DFT results

CuBi (Pmma, No. 51) by PBEsol with the coupling to phonons => electronic heat capacity coefficient γel 2.38 mJ/(mol K²)
Ba2V5As5 (I4/m, No. 87) by PBEsol with the coupling to phonons => electronic heat capacity coefficient γel 25.97 mJ/(mol K²)